First-principles data

Formula	Symmetry	System	Method	Result
AuSc6Se3S2	C2/m	197Au Mössbauer spectrum	DFT (r2SCAN)	Au Mössbauer ΔE_Q 0.43 mm/s; EFG tensor eigenvalue V_zz for Au 3.89 ×10²¹ V/m²; η_Q(Au) 0.45
cesium potassium gold hydride Cs3KAu2H6	P-3m1	197Au Mössbauer spectrum	r2SCAN+rVV10	Au Mössbauer ΔE_Q 10.36 mm/s; EFG tensor eigenvalue V_zz for Au 97.7 ×10²¹ V/m²; η_Q(Au) 0.00
intermetallic YPd4AuAl2	I4/mmm	197Au Mössbauer spectrum	DFT (r2SCAN)	Au Mössbauer ΔE_Q -2.55 mm/s; EFG tensor eigenvalue V_zz for Au -24.1 ×10²¹ V/m²; η_Q(Au) 0.00
mercury gold chloride HgAu2Cl8	C2/c	197Au Mössbauer spectrum	r2SCAN+rVV10	Au Mössbauer ΔE_Q -0.38 mm/s; EFG tensor eigenvalue V_zz for Au -3.22 ×10²¹ V/m²; η_Q(Au) 0.90
thallium calcium iridium oxide Tl2CaIrO6	P2_1/c	193Ir Mössbauer spectrum	DFT (r2SCAN)	Ir Mössbauer ΔE_Q -3.30 mm/s; EFG tensor eigenvalue V_zz for Ir -21.1 ×10²¹ V/m²; η_Q(Ir) 0.30
La2AuAs	Cmcm	197Au Mössbauer spectrum	r2SCAN+rVV10	Au Mössbauer ΔE_Q -3.36 mm/s; EFG tensor eigenvalue V_zz for Au -29.4 ×10²¹ V/m²; η_Q(Au) 0.70
K2AuAsS4	P2_1/m	197Au Mössbauer spectrum	r2SCAN+rVV10	Au Mössbauer ΔE_Q -5.98 mm/s; EFG tensor eigenvalue V_zz for Au -54.5 ×10²¹ V/m²; η_Q(Au) 0.46
intermetallic HfRhPdAu	Pmmm	197Au Mössbauer spectrum	DFT (r2SCAN)	Au Mössbauer ΔE_Q 1.16 mm/s; EFG tensor eigenvalue V_zz for Au 9.62 ×10²¹ V/m²; η_Q(Au) 0.95
AuInGeS3	Cmcm	197Au Mössbauer spectrum	DFT (r2SCAN)	Au Mössbauer ΔE_Q -4.57 mm/s; EFG tensor eigenvalue V_zz for Au -43.0 ×10²¹ V/m²; η_Q(Au) 0.11
intermetallic Sc3NiIr2Al3	P-62m	193Ir Mössbauer spectrum	DFT (r2SCAN)	Ir Mössbauer ΔE_Q 4.00 mm/s; EFG tensor eigenvalue V_zz for Ir 25.9 ×10²¹ V/m²; η_Q(Ir) 0.00
magnesium iridium phosphide Mg2Ir2P	P4/mbm	193Ir Mössbauer spectrum	DFT (r2SCAN)	Ir Mössbauer ΔE_Q -2.18 mm/s; EFG tensor eigenvalue V_zz for Ir -13.5 ×10²¹ V/m²; η_Q(Ir) 0.55
intermetallic LiIr	P-6m2	193Ir Mössbauer spectrum	DFT (r2SCAN)	Ir Mössbauer ΔE_Q 3.62 mm/s; EFG tensor eigenvalue V_zz for Ir 23.5 ×10²¹ V/m²; η_Q(Ir) 0.00
Gd2Ir2Cu	Immm	193Ir Mössbauer spectrum	DFT (r2SCAN)	Ir Mössbauer ΔE_Q -5.90 mm/s; EFG tensor eigenvalue V_zz for Ir -34.3 ×10²¹ V/m²; η_Q(Ir) 0.85
intermetallic Ir2PdZn4	I4/mmm	193Ir Mössbauer spectrum	DFT (r2SCAN)	Ir Mössbauer ΔE_Q -3.03 mm/s; EFG tensor eigenvalue V_zz for Ir -18.9 ×10²¹ V/m²; η_Q(Ir) 0.50
intermetallic Y8IrCu2	C2/m	193Ir Mössbauer spectrum	DFT (r2SCAN)	Ir Mössbauer ΔE_Q 1.78 mm/s; EFG tensor eigenvalue V_zz for Ir 11.1 ×10²¹ V/m²; η_Q(Ir) 0.49
calcium iridium platinum nitride Ca2IrPtN	P4/mmm	193Ir Mössbauer spectrum	DFT (r2SCAN)	Ir Mössbauer ΔE_Q -9.01 mm/s; EFG tensor eigenvalue V_zz for Ir -58.4 ×10²¹ V/m²; η_Q(Ir) 0.00
intermetallic Y2RhIrAl	Imm2	193Ir Mössbauer spectrum	DFT (r2SCAN)	Ir Mössbauer ΔE_Q -5.92 mm/s; EFG tensor eigenvalue V_zz for Ir -35.6 ×10²¹ V/m²; η_Q(Ir) 0.70
intermetallic SrIr4Bi12	Im-3	193Ir Mössbauer spectrum	r2SCAN+rVV10	Ir Mössbauer ΔE_Q 0.12 mm/s
intermetallic Mg6RhIr2	P-3m1	193Ir Mössbauer spectrum	DFT (r2SCAN)	Ir Mössbauer ΔE_Q -0.99 mm/s; EFG tensor eigenvalue V_zz for Ir -6.45 ×10²¹ V/m²; η_Q(Ir) 0.00
Sc2Pd2Au	P4/mbm	197Au Mössbauer spectrum	DFT (r2SCAN)	Au Mössbauer ΔE_Q 3.06 mm/s; EFG tensor eigenvalue V_zz for Au 28.9 ×10²¹ V/m²; η_Q(Au) 0.00
Rb8Au3Br4Cl	R-3m	197Au Mössbauer spectrum	r2SCAN+rVV10	Au Mössbauer ΔE_Q -0.08 mm/s; EFG tensor eigenvalue V_zz for Au -0.75 ×10²¹ V/m²; η_Q(Au) 0.51
LaIr4Ge6	I-42m	193Ir Mössbauer spectrum	DFT (r2SCAN)	Ir Mössbauer ΔE_Q 1.53 mm/s; EFG tensor eigenvalue V_zz for Ir 9.52 ×10²¹ V/m²; η_Q(Ir) 0.49
intermetallic NiAu3Bi8	R-3	197Au Mössbauer spectrum	r2SCAN+rVV10	Au Mössbauer ΔE_Q -0.31 mm/s; EFG tensor eigenvalue V_zz for Au -2.84 ×10²¹ V/m²; η_Q(Au) 0.46
intermetallic La8Rh3Ir	Cm	193Ir Mössbauer spectrum	DFT (r2SCAN)	Ir Mössbauer ΔE_Q -2.81 mm/s; EFG tensor eigenvalue V_zz for Ir -17.8 ×10²¹ V/m²; η_Q(Ir) 0.35
intermetallic YAuZn3	Cmcm	197Au Mössbauer spectrum	DFT (r2SCAN)	Au Mössbauer ΔE_Q -1.08 mm/s; EFG tensor eigenvalue V_zz for Au -9.90 ×10²¹ V/m²; η_Q(Au) 0.39
intermetallic Sr2Au3Al6	P-62m	197Au Mössbauer spectrum	DFT (r2SCAN)	Au Mössbauer ΔE_Q -1.46 mm/s; EFG tensor eigenvalue V_zz for Au -13.5 ×10²¹ V/m²; η_Q(Au) 0.38
intermetallic Ir2WAl	P4/mmm	193Ir Mössbauer spectrum	DFT (r2SCAN)	Ir Mössbauer ΔE_Q 1.64 mm/s; EFG tensor eigenvalue V_zz for Ir 10.6 ×10²¹ V/m²; η_Q(Ir) 0.00
intermetallic YAuZn	Pnma	197Au Mössbauer spectrum	DFT (r2SCAN)	Au Mössbauer ΔE_Q 3.34 mm/s; EFG tensor eigenvalue V_zz for Au 31.2 ×10²¹ V/m²; η_Q(Au) 0.24
intermetallic CrRh4AuGa2	P4/mmm	197Au Mössbauer spectrum	DFT (r2SCAN)	Au Mössbauer ΔE_Q -0.73 mm/s; EFG tensor eigenvalue V_zz for Au -6.91 ×10²¹ V/m²; η_Q(Au) 0.00
LaIrInGa4	P4/mmm	193Ir Mössbauer spectrum	DFT (r2SCAN)	Ir Mössbauer ΔE_Q 0.26 mm/s; EFG tensor eigenvalue V_zz for Ir 1.67 ×10²¹ V/m²; η_Q(Ir) 0.00
titanium iridium nitride Ti6IrN	P-1	193Ir Mössbauer spectrum	DFT (r2SCAN)	Ir Mössbauer ΔE_Q 3.85 mm/s; EFG tensor eigenvalue V_zz for Ir 24.8 ×10²¹ V/m²; η_Q(Ir) 0.20
CeIrGe	Pnma	193Ir Mössbauer spectrum	DFT (r2SCAN)	Ir Mössbauer ΔE_Q 4.35 mm/s; EFG tensor eigenvalue V_zz for Ir 28.1 ×10²¹ V/m²; η_Q(Ir) 0.15